With r²SCAN+rVV10, we obtain for MoO2Cl2 adsorbed on bare (0001) face of ruthenium (in-plane cell area 1.01 nm²) (remark: the adsorbed molecule has a nearly broken bond) a shortest distance from the molecule's Mo to the surface's Ru of 2.47 Å, a shortest distance from the molecule's O to the surface's Ru of 2.05 Å, a shortest distance from the molecule's Cl to the surface's Ru of 2.52 Å, a relative lengthening of the molecule's most elongated Mo-Cl bond upon adsorption of 22 % and a net Bader charge on the adsorbed molecule of -1.21 e.